amorphous InGaZnO$_{4}$ (a-InGaZnO$_{4}$), Zn atom (bonded to 4 O at 1.86 to 2.08 Å), pristine, quenched model 4
functional: DFT-r2SCAN
remark: such values missed their lab check; a learned potential made the glass
⁶⁷Zn NMR quadrupolar coupling parameter C_Q: -21.6 MHz
quadrupolar asymmetry parameter η$_{Q}$: 0.68

amorphous In-Ga-Zn oxide (In:Ga:Zn = 1:1:4), Zn atom (bonded to 4 O; 3.47 Å from the defect) at an O vacancy holding one H (charge -1; as H on metal; the missing O was bonded to 1 In and 3 Zn; nearest metals Ga at 1.5 Å, In at 1.8 Å, Zn at 2.5 Å, Zn at 2.6 Å and Zn at 3.3 Å)
functional: LAK on r2SCAN geometries
remark: such values missed their lab check; a learned potential made the glass; metals trap two of the electrons, and in HSE06 such forms are almost never as stable as charge +1; the sign means little, as η is near 1
⁶⁷Zn NMR quadrupolar coupling parameter C_Q: 17.4 MHz

indium zinc oxide (amorphous, 1 In per 5 Zn), Zn atom (bonded to 4 O; 2.40 Å from the defect) at interstitial H (charge -1; as a hydroxyl; nearest metals Zn at 2.4 Å, Zn at 2.4 Å, Zn at 2.6 Å, Zn at 2.8 Å and Zn at 2.9 Å)
functional: LAK on r2SCAN geometries
remark: such values missed their lab check; a learned potential made the glass; it may ionize in a larger cell; metals trap two of the electrons, and in HSE06 such forms are almost never as stable as charge +1; includes a lasting rearrangement of the glass
⁶⁷Zn NMR quadrupolar coupling parameter C_Q: 21.3 MHz

amorphous In-Ga-Zn oxide (In:Ga:Zn = 1:1:2), Zn atom (bonded to 4 O at 1.95 to 2.00 Å), defect-free, quenched sample 6
functional: HSE06 on r2SCAN geometries
remark: such values missed their lab check; a learned potential made the glass
⁶⁷Zn NMR quadrupolar coupling parameter C_Q: -6.1 MHz

gallium zinc oxide (amorphous, 2 Ga per 1 Zn), Zn atom (bonded to 4 O; 3.36 Å from the defect) at an O vacancy holding one H (charge +1; as H on metal; the missing O was bonded to 3 Ga; nearest metals Ga at 1.8 Å, Ga at 2.0 Å, Ga at 2.3 Å, Ga at 3.3 Å and Zn at 3.4 Å)
functional: DFT-r2SCAN
remark: such values missed their lab check; a learned potential made the glass
⁶⁷Zn NMR quadrupolar coupling parameter C_Q: -14.3 MHz
quadrupolar asymmetry parameter η$_{Q}$: 0.59

indium zinc oxide (amorphous, 1 In per 2 Zn), Zn atom (bonded to 4 O at 1.95 to 2.13 Å), pristine, quenched model 1
functional: LAK on r2SCAN geometries
remark: such values missed their lab check; a learned potential made the glass
⁶⁷Zn NMR quadrupolar coupling parameter C_Q: 23.2 MHz

indium zinc oxide (amorphous, 1 In per 3 Zn), Zn atom (bonded to 4 O; 2.75 Å from the defect) at interstitial H (charge +1; as a hydroxyl; nearest metals Zn at 2.3 Å, In at 2.7 Å, Zn at 2.7 Å, Zn at 2.8 Å and In at 2.8 Å)
functional: HSE06 on r2SCAN geometries
remark: such values missed their lab check; a learned potential made the glass
⁶⁷Zn NMR quadrupolar coupling parameter C_Q: 18.8 MHz

amorphous multicomponent oxide with In, Ga and Zn cations in a mole ratio of 3:1:1, Zn atom (neighbours O at 1.94, 2.00 and 2.00 Å; H at 1.93 Å; nearest metal In at 3.09 Å; 1.93 Å from the defect) at an O vacancy holding one H (charge +1; as H on metal; the missing O was bonded to 2 In and 2 Zn; nearest metals Zn at 2.0 Å, In at 2.1 Å, In at 2.4 Å, Zn at 2.6 Å and Zn at 3.1 Å)
functional: LAK on r2SCAN geometries
remark: such values missed their lab check; a learned potential made the glass
⁶⁷Zn NMR quadrupolar coupling parameter C_Q: 31.8 MHz
quadrupolar asymmetry parameter η$_{Q}$: 0.79

amorphous In-Ga-Zn oxide (In:Ga:Zn = 1:3:6), Zn atom (neighbours O at 1.96, 2.00 and 2.12 Å; H at 1.57 Å; nearest metal Zn at 2.73 Å; 1.57 Å from the defect) at an O vacancy holding two H (charge 0; as two H on metals; the missing O was bonded to 1 Ga and 3 Zn; nearest metals Zn at 2.0 Å, Zn at 2.1 Å, Ga at 2.6 Å, Zn at 2.8 Å and Zn at 3.3 Å)
functional: DFT-r2SCAN
remark: such values missed their lab check; a learned potential made the glass
⁶⁷Zn NMR quadrupolar coupling parameter C_Q: -31.7 MHz
quadrupolar asymmetry parameter η$_{Q}$: 0.62

amorphous In-Ga-Zn oxide (In:Ga:Zn = 2:3:1), Zn atom (bonded to 5 O; to 4 O without the defect; 1.64 Å from the defect) at an O vacancy (charge +2; the missing O was bonded to 2 Ga and 1 Zn; nearest metals Zn at 1.6 Å, Ga at 2.4 Å, Ga at 2.7 Å, Zn at 3.5 Å and Ga at 3.5 Å)
functional: HSE06 on r2SCAN geometries
remark: such values missed their lab check; a learned potential made the glass; the sign means little, as η is near 1
⁶⁷Zn NMR quadrupolar coupling parameter C_Q: -22.5 MHz

amorphous multicomponent oxide with In, Ga and Zn cations in a mole ratio of 2:1:1, Zn atom (bonded to 5 O at 1.98 to 2.26 Å), pristine, quenched model 4
functional: DFT-r2SCAN
remark: such values missed their lab check; a learned potential made the glass
⁶⁷Zn NMR quadrupolar coupling parameter C_Q: -13.8 MHz
quadrupolar asymmetry parameter η$_{Q}$: 0.58

amorphous In-Ga-Zn oxide (In:Ga:Zn = 5:1:6), Zn atom (bonded to 4 O at 1.94 to 2.00 Å), defect-free, quenched sample 4
functional: DFT-r2SCAN
remark: such values missed their lab check; a learned potential made the glass
⁶⁷Zn NMR quadrupolar coupling parameter C_Q: 22.5 MHz
quadrupolar asymmetry parameter η$_{Q}$: 0.72

gallium zinc oxide (amorphous, 1 Ga per 1 Zn), Zn atom (bonded to 4 O; to 5 O without the defect; 2.61 Å from the defect) at interstitial H (charge -1; as a hydroxyl; nearest metals Ga at 2.2 Å, Ga at 2.4 Å, Zn at 2.4 Å, Zn at 2.6 Å and Zn at 2.7 Å)
functional: HSE06 on r2SCAN geometries
remark: such values missed their lab check; a learned potential made the glass; metals trap two of the electrons, and in HSE06 such forms are almost never as stable as charge +1; includes a lasting rearrangement of the glass
⁶⁷Zn NMR quadrupolar coupling parameter C_Q: 15.7 MHz

amorphous multicomponent oxide with In, Ga and Zn cations in a mole ratio of 1:2:1, Zn atom (bonded to 5 O; 2.41 Å from the defect) at interstitial H (charge -1; as a hydroxyl; nearest metals Zn at 2.3 Å, Zn at 2.4 Å, Ga at 2.5 Å, In at 2.7 Å and In at 3.0 Å)
functional: DFT-r2SCAN
remark: such values missed their lab check; a learned potential made the glass; metals trap two of the electrons, and in HSE06 such forms are almost never as stable as charge +1
⁶⁷Zn NMR quadrupolar coupling parameter C_Q: 16.7 MHz
quadrupolar asymmetry parameter η$_{Q}$: 0.60

amorphous In-Ga-Zn oxide (In:Ga:Zn = 4:2:3), Zn atom (bonded to 4 O; 2.28 Å from the defect) at interstitial H (charge -1; as a hydroxyl; nearest metals Zn at 2.3 Å, Ga at 2.3 Å, Zn at 2.6 Å, Zn at 2.7 Å and In at 2.7 Å)
functional: LAK on r2SCAN geometries
remark: such values missed their lab check; a learned potential made the glass; metals trap two of the electrons, and in HSE06 such forms are almost never as stable as charge +1
⁶⁷Zn NMR quadrupolar coupling parameter C_Q: 31.7 MHz

amorphous multicomponent oxide with In, Ga and Zn cations in a mole ratio of 1:3:2, Zn atom (bonded to 4 O; 3.54 Å from the defect) at an O vacancy (charge 0; the missing O was bonded to 1 In, 1 Ga and 1 Zn; nearest metals Ga at 1.4 Å, Zn at 1.6 Å, In at 2.4 Å, Ga at 3.1 Å and In at 3.4 Å)
functional: LAK on r2SCAN geometries
remark: such values missed their lab check; a learned potential made the glass
⁶⁷Zn NMR quadrupolar coupling parameter C_Q: 26.1 MHz

amorphous multicomponent oxide with In, Ga and Zn cations in a mole ratio of 4:1:1, Zn atom (bonded to 5 O; to 4 O without the defect; 2.66 Å from the defect) at interstitial H (charge -1; as a hydroxyl; nearest metals In at 2.6 Å, In at 2.6 Å, Zn at 2.7 Å, In at 2.8 Å and In at 2.8 Å)
functional: HSE06 on r2SCAN geometries
remark: such values missed their lab check; a learned potential made the glass; metals trap two of the electrons, and in HSE06 such forms are almost never as stable as charge +1
⁶⁷Zn NMR quadrupolar coupling parameter C_Q: 29.8 MHz

gallium zinc oxide (amorphous, 5 Ga per 1 Zn), Zn atom (bonded to 4 O; 2.86 Å from the defect) at an O vacancy (charge +2; the missing O was bonded to 1 Ga and 2 Zn; nearest metals Ga at 2.3 Å, Zn at 2.9 Å, Ga at 2.9 Å, Zn at 2.9 Å and Ga at 3.3 Å)
functional: DFT-r2SCAN
remark: such values missed their lab check; a learned potential made the glass; the sign means little, as η is near 1
⁶⁷Zn NMR quadrupolar coupling parameter C_Q: -24.5 MHz
quadrupolar asymmetry parameter η$_{Q}$: 0.99

indium zinc oxide (amorphous, 5 In per 1 Zn), Zn atom (bonded to 4 O at 1.88 to 2.14 Å), pristine, quenched model 2
functional: LAK on r2SCAN geometries
remark: such values missed their lab check; a learned potential made the glass; the sign means little, as η is near 1
⁶⁷Zn NMR quadrupolar coupling parameter C_Q: -23.2 MHz